Calculated properties

Formula  Space group  System  Theory  Remark  Result
Ag4Zn5  I4/mmm  -  r2SCAN  -  a-axis length 8.260 Å; unit-cell parameter c 4.074 Å; density ρ 9.061 g/cm³; average nearest-neighbour interatomic distance 2.678 Å; shortest interatomic distance d_min 2.660 Å
Ta2PdS6  C2/m  -  r2SCAN+SOC  -  DOS within ~0.4 eV of E_F 0.102 states/eV per atom
InSnBi  P3m1  neutral Sn-on-Bi antisite defect, 27-atom simulation cell  LDA  -  DOS within ~0.4 eV of E_F 0.538 states/eV per atom
MoMn2Ga (110) surface  Fm-3m  6.2 Å slab  r2SCAN  doubtful  average nearest-neighbour interatomic distance 2.606 Å; film thickness measured between the outermost atomic centers 4.537 Å; shortest interatomic distance d_min 2.536 Å